Calculated properties

crystal	space group	method	result
BaMoO₄	P2₁/m	HSE06	mean distance from Ba to its 9 nearest neighbours 2.886 Å
ordered Ba₀.₅Sr₀.₅MoO₄	Pm	HSE06	mean distance from Ba to its 9 nearest neighbours 2.835 Å; mean distance from Sr to its 9 nearest neighbours 2.797 Å
BaCaN12	Pm	HSE06	mean distance from Ba to its 9 nearest neighbours 2.902 Å; mean distance from Ca to its 9 nearest neighbours 2.741 Å
ordered Ba₀.₃₇₅Sr₀.₆₂₅Si₂	Pm	r2SCAN	mean distance from Ba to its 9 nearest neighbours 3.416 Å; mean distance from Sr to its 9 nearest neighbours 3.397 Å